[WC] BaAuO2 in P63/mmc (remark: doubtful: a missing or small moment may come from starting with too little spin, or none): density of states within about 0.2 eV of the Fermi energy = 1.519 states/eV per atom
[DFT (PBEsol)] V2Se3 in P21/m, (010) facet, 11.4 Å film: density of states within about 0.2 eV of the Fermi energy = 0.706 states/eV per atom
[MS1] ZrCu2Zn in Fm-3m, (110) facet, 10.8 Å film: density of states within about 0.2 eV of the Fermi energy = 0.439 states/eV per atom
[vdW-DF3-opt2] Sc3RuPd2 in P4/mmm: density of states within about 0.2 eV of the Fermi energy = 0.530 states/eV per atom
[DFT (PBEsol)] IrNi4 in I4/m, (110) surface, 11.9 Å film: density of states within about 0.2 eV of the Fermi energy = 1.755 states/eV per atom, spin polarisation in the vicinity of the Fermi level = -11.86 %, largest local magnetic moment (spin contribution) = 0.435 Bohr magnetons
[HISS] WMoGe2Si2 in Amm2, (010) facet, 6.9 Å film (remark: doubtful): density of states within about 0.2 eV of the Fermi energy = 0.471 states/eV per atom
[hybrid DFT (HSE06)] Y3N2 in R-3m, (11-20) facet, 6.9 Å film: density of states within about 0.2 eV of the Fermi energy = 0.512 states/eV per atom
[r2SCAN+rVV10] Ti5C4O in Immm, (001) facet, 7.6 Å film: density of states within about 0.2 eV of the Fermi energy = 0.236 states/eV per atom
[r2SCAN+rVV10] Ti3In in I4/mmm, (100) facet, 8.0 Å film: density of states within about 0.2 eV of the Fermi energy = 1.086 states/eV per atom
[r2SCAN-L] TiPdNiSn in F-43m, (110) facet, 6.6 Å film: density of states within about 0.2 eV of the Fermi energy = 0.958 states/eV per atom
[hybrid DFT (HSE06)] CrIr2Pd in R-3m, (11-20) facet, 13.4 Å film: density of states within about 0.2 eV of the Fermi energy = 0.684 states/eV per atom
[vdW-DF-cx] L21 ZrCu2In, (110) facet, 9.0 Å film: density of states within about 0.2 eV of the Fermi energy = 0.502 states/eV per atom
[DFT (r2SCAN)] Ti3Cu4Al2 in P-3m1: density of states within about 0.2 eV of the Fermi energy = 0.392 states/eV per atom, spin polarisation in the vicinity of the Fermi level = -5.21 %, largest local magnetic moment (spin contribution) = 0.803 Bohr magnetons
[DFT (r2SCAN)] VPt4 in I4/m, (110) facet, 4.3 Å film: density of states within about 0.2 eV of the Fermi energy = 1.475 states/eV per atom
[DFT-LDA] α-MoB2 in P6/mmm, (11-20) surface, 7.5 Å film: density of states within about 0.2 eV of the Fermi energy = 0.671 states/eV per atom
[hybrid DFT (HSE06)] Ta3Mo4 in R-3m, (0001) facet, 13.0 Å film: density of states within about 0.2 eV of the Fermi energy = 0.574 states/eV per atom
[hybrid DFT (HSE06)] Ge6SiC in R3m, (11-20) facet, 5.7 Å film: density of states within about 0.2 eV of the Fermi energy = 0.227 states/eV per atom
[DFT-LDA] HfTiS2Se2 in Pm: density of states within about 0.2 eV of the Fermi energy = 0.131 states/eV per atom
[v2-sregTM] MgLaZn in P-62m: density of states within about 0.2 eV of the Fermi energy = 0.943 states/eV per atom
[hybrid DFT (HSE06)] CoPt, film, in (001) orientation,, about 7 Å thick, with Rh for the outermost Pt (remark: doubtful): density of states within about 0.2 eV of the Fermi energy = 0.563 states/eV per atom
[DFT (r2SCAN)] TaNi3, film, in (0001) orientation,, about 13 Å thick, with Fe for the outermost Ni: density of states within about 0.2 eV of the Fermi energy = 0.749 states/eV per atom, spin polarisation in the vicinity of the Fermi level = -46.63 %, largest local magnetic moment (spin contribution) = 2.411 Bohr magnetons
[DFT (r2SCAN)] Ba2SrAg in Pnma, (010) surface, 11.1 Å film: density of states within about 0.2 eV of the Fermi energy = 1.408 states/eV per atom
[HSEsol+SOC] WMoCr in P3m1, (11-20) facet, 6.5 Å film (remark: doubtful): density of states within about 0.2 eV of the Fermi energy = 0.596 states/eV per atom
[DFT (PBEsol)] Mn2GeSe4 in I-42m, (101) facet, 15.2 Å film (remark: not the ground state): density of states within about 0.2 eV of the Fermi energy = 0.204 states/eV per atom, spin polarisation in the vicinity of the Fermi level = 62.39 %, largest local magnetic moment (spin contribution) = 4.071 Bohr magnetons